Simulation summary

Compound & Space group & Theory & Remark & Energy of mixing from EuF2 and EuCl2 in the Fm-3m structure [meV/atom] \\
\hline
cubic Eu$_4$Cl$_5$F$_3$ & P$\bar{4}$3m, cubic & DFT-PBE & doubtful: it includes the strain energy of another functional's geometry & 135.9 \\